HfC (Fm-3m), Au<sub>C</sub> by r2SCAN meta-GGA -> Bader charge of Au -1.10 e, magnetic moment of Au 0 μB, relaxation volume 17.8 Å³, shortest Au-Hf distance 2.57 Å, shortest Au-C distance 3.28 Å
tantalum nitride (TaN) (P$\bar{6}$m2, #187), gold incorporated on the nitrogen sublattice by r2SCAN meta-GGA -> Bader charge of Au -1.15 e, magnetic moment of Au 0.18 μB, relaxation volume 19.4 Å³, shortest Au-Ta distance 2.43 Å, shortest Au-N distance 2.97 Å